beryllium cadmium mercury telluride Be2Cd2HgTe5 in R3m, no. 160, (11-20) face, d_slab = 8.6 Å; LDA; theoretical E_g^dir 1.435 eV
InAlPAs in P3m1; PBE; lattice constant a 4.108 Å; lattice parameter c 6.807 Å
NiIr3 intermetallic in Pm-3m, no. 221; PBE; electronic DOS in a window of about ±0.4 eV centered on the Fermi energy 1.489 states/eV per atom; spin polarization P close to the Fermi level -2.54 %; maximum atom-resolved spin moment 0.537 Bohr magnetons; mixing enthalpy (reference states: Ir and Ni, both in space group Fm-3m) 95.23 meV atom⁻¹
CoPd intermetallic in P-6m2, no. 187, (11-20) face, d_slab = 9.3 Å; PBE+rVV10L; net magnetic moment μ 1.11 μB/atom
ilmenite-type KSbO3 (11-20) surface, d_slab = 11.0 Å; MACE-MPA-0 (machine-learned potential); surface energy σ 0.55 J m-2
TiMoSeTe3 in P3m1, neutral Se vacancy, 24-atom cell, from the pure elements; SCAN (remark: doubtful: it includes the strain energy of another functional's geometry); defect formation energy 1.80 eV
L10 FeNi in P4/mmm, (110) surface, 7.0 Å film; PBEsol; net magnetic moment μ 1.73 μB/atom
scandium indium oxide ScInO3 in R-3, no. 148; LDA; theoretical E_g^dir 3.596 eV
BiIn2SbTe6 in Cm, no. 8, atomically thin sheet, 1L nanosheet; PET-OMat-S+D3(BJ) (machine-learned potential); ΔE_f -0.13 eV/atom
monoclinic Ga2O3, V(O) (q = 0) center (site 2 of 3), periodic cell with 30 atoms; PBEsol; average outward displacement of the defect's nearest neighbors -0.038 Å; max. displacement of host atoms 0.361 Å
Ta2AsP in Imm2, no. 44, Si(P) center, site fraction 1/9; PBE; substitution energy 1.36 eV
SrCuNiAs2 in I-4m2, (100) surface, 4.1 Å film; PBEsol (remark: doubtful); electronic DOS in a window of about ±0.2 eV centered on the Fermi energy 0.324 states/eV per atom
GeSiCSn (11-20) surface in P3m1, no. 156, d_slab = 3.7 Å; PBEsol; EA 4.09 eV
hexagonal close-packed Zn (10-11) surface, d_slab = 8.3 Å; LDA; electronic DOS in a window of about ±0.4 eV centered on the Fermi energy 0.279 states/eV per atom
tungsten molybdenum silicide WMoSi4 in Cmmm, no. 65, (010) face, d_slab = 11.7 Å; r²SCAN; surface energy σ 2.56 J m-2
KYF4, (11-20) film, about 8 Å thick (on the ordered crystal's own axes), with Cs for the outermost K; PBE; EA 1.00 eV
Zr2SSe2Te in Pm, no. 6, atomically thin sheet, layer count 2; PBE+D3(BJ); average nearest-neighbour interatomic distance 2.651 Å; thickness between the outermost atoms 9.807 Å; average interlayer spacing 6.277 Å
cadmium magnesium zinc telluride Cd2MgZnTe4 in I-4, no. 82; PET-MAD-S 1.6+D3(BJ) (machine-learned potential); volume 32.4 Å^3/atom
W2Mo2TeS3Se4 in Pm, no. 6; r2SCAN+D3(BJ) (remark: doubtful); effective mass of electrons 0.63 mₑ
Zn3SSe2 in R3, no. 146; LAK (remark: doubtful: it includes the strain energy of another functional's geometry); ΔE_f -0.96 eV/atom
Ge2Si (100) surface in C2/m, no. 12, slab thickness 17.8 Å, H-passivated; HSE06@PBE; EA 3.28 eV
W2SSe3 in P3m1, Bi substituting for W (next to 6 Se), 12.5% Bi; GFN1-xTB (tight binding) (remark: doubtful: it relaxed to a cell whose proportions differ from the given one's by over 8%); theoretical electronic gap between occupied and empty levels 0.000 eV
Mn9InGa2 intermetallic in P-62m, no. 189; PBE (remark: doubtful); electronic DOS in a window of about ±0.4 eV centered on the Fermi energy 1.095 states/eV per atom; spin polarization P close to the Fermi level -13.20 %; maximum atom-resolved spin moment 1.065 Bohr magnetons
potassium antimonide KSb in P21/c, no. 14, (010) face, d_slab = 17.7 Å; PET-OMat-S (machine-learned potential); surface energy σ 0.24 J m-2